Simulation summary

monoclinic KLiN₂H₄S₂O₆ (P2₁) / r2SCAN shifted to the HSE06 gap / direct absorption edge (α = 1 μm⁻¹): 8.15 eV / calculated absorption onset energy minus bandgap: 0.86 eV / direct absorption edge (α = 10 μm⁻¹): 9.29 eV / α_dir(589 nm): 0.00 per μm / η_max of an ideal 0.5 μm thick solar cell (direct transitions only): 0.0 %
Ag6Zn2Al3 (R-3m) / r2SCAN / ρλ along the worst axis: 14.6 ×10⁻¹⁶ Ω m²
orthorhombic Y₄Ga₂O₉ (Pbcn) / r2SCAN shifted to the HSE06 gap / direct absorption edge (α = 1 μm⁻¹): 5.27 eV / calculated absorption onset energy minus bandgap: 0.06 eV / direct absorption edge (α = 10 μm⁻¹): 6.38 eV / α_dir(589 nm): 0.00 per μm / η_max of an ideal 0.5 μm thick solar cell (direct transitions only): 0.0 %
monoclinic SrPd₂F₆ (C2/m) / HSE06 / calculated minimum direct band gap: 2.68 eV / calculated Eg (with SOC): 2.31 eV
Ag2GaGeSe4 (I-4) / r2SCAN+rVV10 / Bader partial charge averaged over Ag sites: 0.33 e / Bader partial charge averaged over Ga sites: 1.06 e / Bader partial charge averaged over Ge sites: 0.82 e / Bader partial charge averaged over Se sites: -0.63 e
trigonal K₂Sn₂Ge₂O₇ (P-3m1) / r2SCAN / average electron effective mass: 0.59 m_0
monoclinic CaNiNpO₆ (C2/c) / r2SCAN+U / absolute value of eQV_zz/h at the nickel nucleus: 16.0 MHz / maximum nickel nuclear quadrupole resonance (NQR) frequency: 8.01 MHz
rhombohedral Tl₂CoGeO₆ (R3) / HSE06 / calculated minimum direct band gap: 0.99 eV / calculated Eg (with SOC): 0.98 eV
orthorhombic LiMg₂TcN₄ (Pmn2₁) / r2SCAN / Tc 4d PDOS per atom integrated over occupied states: 4.5 / band center ε_4d − E_VBM of occupied Tc states: -4.10 eV / N 2p PDOS per atom integrated over occupied states: 4.4 / band center ε_2p − E_VBM of occupied N states: -1.94 eV
orthorhombic Rb₂LiTiF₆ (Immm) / HSE06 / calculated bandgap energy: 3.22 eV
CdScF5 (C2/c) / r2SCAN / shortest Sc–F distance: 1.98 angstrom / shortest Cd–F distance: 2.14 angstrom
orthorhombic Mg₃AgZn (Cmcm) / r2SCAN / volume: 18.7 Å³/atom